{"formula": "CrNbF₆ (110) surface", "sg": "#139", "case": "a half layer of F termination above CrNbF₄, from the bulk band edges", "xc": "HSE06", "ionisation energy [eV]": 5.7}
{"formula": "BaGeF₆ (011̄2) surface", "sg": "#166", "case": "F termination above 2 F, from the bulk band edges", "xc": "r2SCAN", "ionisation energy [eV]": 9.4}
{"formula": "BaCoP₂O₇ (010) surface", "sg": "#2", "case": "O termination above O and O, from the bulk band edges", "xc": "r2SCAN+U", "ionisation energy [eV]": 7.0}
{"formula": "GaAlTe₃ (010) surface", "sg": "#9", "case": "AlTe₂ termination above Te, from the bulk band edges", "xc": "HSE06", "ionisation energy [eV]": 5.3}
{"formula": "InIrSe3", "sg": "R-3", "case": "(0001) surface, ending in In over 3 Se, from the bulk band edges", "xc": "HSE06", "ionisation energy [eV]": 4.8}
{"formula": "Ga₂GeO₄ (100) surface", "sg": "#40", "case": "GeO termination above O, from the bulk band edges", "xc": "r2SCAN", "ionisation energy [eV]": 6.9}
{"formula": "KNd₂CuS₄ (130) surface", "sg": "#63", "case": "a half layer of Cu termination above K, from the bulk band edges", "xc": "HSE06", "remark": "4f levels left out", "ionisation energy [eV]": 4.9}
{"formula": "AgScSnS4", "sg": "Imma", "case": "(011) surface, ending in half a plane of Sn over Ag, from the bulk band edges", "xc": "r2SCAN", "ionisation energy [eV]": 5.8}